DFT results

r2SCAN meta-GGA gives Sc3MgCu2 in No. 123 an absorption of a small sphere in water (400 to 700 nm) of 28 μm²/μm³ and an absorption of a small sphere in water (700 to 1350 nm) of 6.9 μm²/μm³. r2SCAN+rVV10 predicts that Ba4TiAs4 in No. 137 has a mean electron effective mass of 0.70 m_e.